Calculations on C28H26N4S4 in P-1 (at 4.5 GPa) with r2SCAN+D3(BJ) (remark: without LO-TO splitting) yield a highest zone-center phonon of 3159 cm⁻¹.
Calculations on V2Ti2CN3 in Cmmm with MACE-MPA-0 (machine-learned potential) (remark: without LO-TO splitting) yield a highest zone-center phonon of 627 cm⁻¹.
With PET-OMat-S (machine-learned potential), we obtain for Zr8Ru3Pd in P4/mmm (remark: without LO-TO splitting) a highest zone-center phonon of 230 cm⁻¹.
Calculations on Ba3As2Bi in P-62m with PET-OMat-S+D3(BJ) (machine-learned potential) (remark: without LO-TO splitting) yield a highest zone-center phonon of 180 cm⁻¹.
Calculations on CdAg2GeO3Se in Cm with MACE-MPA-0 (machine-learned potential) (remark: without LO-TO splitting) yield a highest zone-center phonon of 637 cm⁻¹.
Calculations on Be3Hg2Se5 in R3m with SevenNet-0 (machine-learned potential) (remark: without LO-TO splitting) yield a highest zone-center phonon of 526 cm⁻¹.
With PET-OMat-S (machine-learned potential), we obtain for UCoSb2 in P4/nmm (remark: not the ground state; without LO-TO splitting) a highest zone-center phonon of 196 cm⁻¹.
Calculations on Ir4WMoSi2 in P4/mmm with PET-OMat-S (machine-learned potential) (remark: without LO-TO splitting) yield a highest zone-center phonon of 393 cm⁻¹.
With SevenNet-l3i5 (machine-learned potential), we obtain for SnAsSe2 in P21/m (remark: without LO-TO splitting) a highest zone-center phonon of 249 cm⁻¹.
Calculations on Fe2NbZr2 in Immm with PET-OMat-S (machine-learned potential) (remark: without LO-TO splitting) yield a highest zone-center phonon of 218 cm⁻¹.
Calculations on SrRuO3 (monostrontium ruthenate) in P21/m with MACE-MPA-0 (machine-learned potential) (remark: without LO-TO splitting) yield a highest zone-center phonon of 675 cm⁻¹.
With r2SCAN meta-GGA, we obtain for Cs2UO4 (cesium monouranate) in I4/mmm ((001) in-plane biaxial strain of +2.25%, no out-of-plane cell relaxation) (remark: without LO-TO splitting) a highest zone-center phonon of 689 cm⁻¹.
With DFT (PBEsol), we obtain for Ir3Sc4 in R-3m (remark: without LO-TO splitting) a highest zone-center phonon of 279 cm⁻¹.
Calculations on CoHf2 in I4/mcm with SevenNet-0 (machine-learned potential) (remark: without LO-TO splitting) yield a highest zone-center phonon of 203 cm⁻¹.
With EAM (force field), we obtain for AlMoCo7Ta3 in P3m1 (remark: without LO-TO splitting) a highest zone-center phonon of 387 cm⁻¹.
Calculations on CH4 (methane) in I-43m (at 1.5 GPa) with rVV10 (remark: without LO-TO splitting) yield a highest zone-center phonon of 3086 cm⁻¹.
Calculations on Hf3PO in Cmcm with DFT (PBEsol) (remark: without LO-TO splitting) yield a highest zone-center phonon of 496 cm⁻¹.
Calculations on HgZn3S2Se2 in R3m with SevenNet-0 (machine-learned potential) (remark: without LO-TO splitting) yield a highest zone-center phonon of 288 cm⁻¹.
Calculations on Sn2TiS5Se in Cm with PET-OMat-S+D3(BJ) (machine-learned potential) (remark: without LO-TO splitting) yield a highest zone-center phonon of 342 cm⁻¹.
Calculations on In5RuSc in P4/mmm with DFT (PBEsol) (remark: without LO-TO splitting) yield a highest zone-center phonon of 217 cm⁻¹.
With SevenNet-l3i5 (machine-learned potential), we obtain for TlBr2I in P63/mmc (remark: without LO-TO splitting) a highest zone-center phonon of 189 cm⁻¹.
Calculations on ScTe4 in P4/mcc with DFT (PBEsol) (remark: without LO-TO splitting) yield a highest zone-center phonon of 232 cm⁻¹.
With PET-MAD-S 1.6 (machine-learned potential), we obtain for RhPS in Pmn21 (remark: without LO-TO splitting) a highest zone-center phonon of 440 cm⁻¹.
With r2SCAN meta-GGA, we obtain for NiCo3Nb4 in Amm2 (remark: without LO-TO splitting) a highest zone-center phonon of 250 cm⁻¹.